[the Boltzmann equation for a metal (r2SCAN, scaled by Ziman's formula, with PBEsol's spin-orbit correction)] hexagonal titanium thallium carbide (Ti2TlC) (P63/mmc), spin-orbit: if heavy: Ziman resistivity ρe-ph at T = 77 K (r²SCAN plus SOC correction, if any) = 1.35 μΩ cm
[the Boltzmann equation for a metal (r2SCAN, scaled by Ziman's formula, with PBEsol's spin-orbit correction)] monoclinic thorium protactinium carbide (Th3PaC4) (C2/m), spin-orbit: if heavy: Ziman resistivity ρe-ph at T = 77 K (r²SCAN plus SOC correction, if any) = 8.12 μΩ cm
[the Boltzmann equation for a metal (r2SCAN, scaled by Ziman's formula, with PBEsol's spin-orbit correction)] rhombohedral HfZrAsTe (R3m), spin-orbit: if heavy: Ziman resistivity ρe-ph at T = 77 K (r²SCAN plus SOC correction, if any) = 9.56 μΩ cm
[the Boltzmann equation for a metal (r2SCAN, scaled by Ziman's formula, with PBEsol's spin-orbit correction)] W2N (P63/mmc): Ziman resistivity ρe-ph at T = 77 K (r²SCAN plus SOC correction, if any) = 3.18 μΩ cm
[the Boltzmann equation for a metal (r2SCAN, scaled by Ziman's formula, with PBEsol's spin-orbit correction)] tetragonal CsZn2Bi2 intermetallic (I4/mmm), spin-orbit: if heavy: Ziman resistivity ρe-ph at T = 77 K (r²SCAN plus SOC correction, if any) = 9.16 μΩ cm
[the Boltzmann equation for a metal (r2SCAN, scaled by Ziman's formula, with PBEsol's spin-orbit correction)] orthorhombic hafnium tantalum beryllium germanide (Hf2TaBe2Ge2) (Immm), spin-orbit: if heavy: Ziman resistivity ρe-ph at T = 77 K (r²SCAN plus SOC correction, if any) = 2.81 μΩ cm
[the Boltzmann equation for a metal (r2SCAN, scaled by Ziman's formula, with PBEsol's spin-orbit correction)] tetragonal Mg4Ta2WAu5 intermetallic (P4/mmm), spin-orbit: if heavy: Ziman resistivity ρe-ph at T = 77 K (r²SCAN plus SOC correction, if any) = 5.14 μΩ cm
[the Boltzmann equation for a metal (r2SCAN, scaled by Ziman's formula, with PBEsol's spin-orbit correction)] trigonal LiPtGa intermetallic (P-3m1), spin-orbit: if heavy: Ziman resistivity ρe-ph at T = 77 K (r²SCAN plus SOC correction, if any) = 2.36 μΩ cm
[the Boltzmann equation for a metal (r2SCAN, scaled by Ziman's formula, with PBEsol's spin-orbit correction)] tetragonal Sc4Rh3Ir intermetallic (I4/mmm): Ziman resistivity ρe-ph at T = 77 K (r²SCAN plus SOC correction, if any) = 0.97 μΩ cm
[the Boltzmann equation for a metal (r2SCAN, scaled by Ziman's formula, with PBEsol's spin-orbit correction)] hexagonal scandium bismuth antimonide (Sc3BiSb2) (P63/mmc): Ziman resistivity ρe-ph at T = 77 K (r²SCAN plus SOC correction, if any) = 4.15 μΩ cm
[the Boltzmann equation for a metal (r2SCAN, scaled by Ziman's formula, with PBEsol's spin-orbit correction)] ZrTa2N (P4/nmm): Ziman resistivity ρe-ph at T = 77 K (r²SCAN plus SOC correction, if any) = 6.14 μΩ cm
[the Boltzmann equation for a metal (r2SCAN, scaled by Ziman's formula, with PBEsol's spin-orbit correction)] alpha-ditantalum carbide, spin-orbit: if heavy: Ziman resistivity ρe-ph at T = 77 K (r²SCAN plus SOC correction, if any) = 3.45 μΩ cm